- adsorbate-free Ta (110) facet, surface Ta atom (bonded to H and 10 Ta; level with the adsorbate-free surface's top heavy atom; one of 2 alike) beside reacted EtSH (split into C2H5S (on Ta) and H (on Ta)), θ = 0.81 nm⁻²: r2SCAN+rVV10 (remark: other products may be lower) d_Ta-H 2.04 Å, min. Ta-Ta bond distance 2.78 Å, Ta-Ta bond length (max) 3.35 Å